First-principles data

At the rev-vdW-DF2 level, solid Al2(C12H26N2O2)2(Me)2 (C12H26N2O2 has SMILES CN(C)CCN(CC(C)(C)[O-])CC(C)(C)[O-]) (molecular crystal, space group P21/c, Z = 2 in the primitive cell) shows a mean Al-O bond length of 1.850 Å, a mean Al-C bond length of 1.983 Å, a mean Al-N bond length of 2.275 Å, a nearest H–H distance between neighbouring molecules of 2.15 Å, a smallest intermolecular N–H separation of 2.70 Å and a smallest intermolecular C–H separation of 2.88 Å. According to rev-vdW-DF2, solid Al2(C8H5F3NO)2(OtBu)4 (C8H5F3NO has SMILES [O-]C(=Cc1ccccn1)C(F)(F)F) (molecular crystal, space group P21/c, Z = 4 in the primitive cell) has a mean Al-O bond length of 1.832 Å, a mean Al-N bond length of 2.094 Å, a nearest H–H distance between neighbouring molecules of 2.13 Å, a smallest intermolecular C–H separation of 2.78 Å and a smallest intermolecular F–H separation of 2.48 Å. According to rev-vdW-DF2, solid Al2(C5H9O2)2(Et)4 (C5H9O2 has SMILES [O-]CC1CCCO1) (molecular crystal, space group P21/c, Z = 4 in the primitive cell) has a mean Al-O bond length of 1.996 Å, a mean Al-C bond length of 1.995 Å, a smallest intermolecular C–H separation of 2.74 Å, a nearest H–H distance between neighbouring molecules of 2.20 Å and a nearest C–C distance between neighbouring molecules of 3.50 Å. According to rev-vdW-DF2, solid Al(C9H19N)(C3HF6O)3 (C9H19N has SMILES CC1(C)CCCC(C)(C)N1, C3HF6O has SMILES [O-]C(C(F)(F)F)C(F)(F)F) (P21/c molecular solid, 4 f.u. in each primitive cell, hypothetical packing borrowed from the analogous indium compound) has a mean Al-O bond length of 1.746 Å, a mean Al-N bond length of 2.004 Å, a smallest intermolecular F–H separation of 2.27 Å, a nearest F–F distance between neighbouring molecules of 2.88 Å and a smallest intermolecular F–C separation of 3.27 Å. According to rev-vdW-DF2, solid Al2(C4H7O3)2(Me)4 (C4H7O3 has SMILES COC(=O)C(C)[O-]) (molecular crystal, space group P21/c, 2 formula units per primitive cell, hypothetical packing copied from the Ga analogue) has a mean Al-O bond length of 1.912 Å, a mean Al-C bond length of 1.983 Å, a smallest intermolecular C–H separation of 2.81 Å, a smallest intermolecular O–H separation of 2.54 Å, a nearest H–H distance between neighbouring molecules of 2.31 Å and a smallest intermolecular Al–C separation of 4.30 Å.